First-principles data

r2SCAN+rVV10 predicts that the etch step (*Si)2(*SiH)Si• + IF5(g) → (*Si)2(*SiH)SiF + IF4(g) (the dangling bond taking F from IF5) on dimerized Si(100)-(2×1) with one terminal Si-H bond per dimer atom (simulation box with 1.18 nm² in-plane area) (remark: other bonds change too) has a zero-point correction to the reaction energy (from the separated reactants to the separated products) of -0.04 eV.